Ti$_{4}$CuBi$_{2}$ (I4/mcm) / r2SCAN+SOC (remark: doubtful: it includes the strain energy of another functional's geometry) / formation energy per atom -0.2 eV atom⁻¹